DFT results

According to rev-vdW-DF2, Al(CH3)Cl2 adsorbed on Al-terminated D023-ZrAl3(110) has a shortest adsorbate-to-substrate Al–Zr bond distance of 2.93 angstrom, a shortest adsorbate-surface Al-Al bond length of 2.95 angstrom, a shortest adsorbate-to-substrate Cl–Al bond distance of 2.33 angstrom, an intra-adsorbate Al–C bond length of 1.97 angstrom, an intra-adsorbate C–H bond length of 1.10 angstrom and a r_max(Al–Cl), adsorbate-internal bonds of 2.43 angstrom.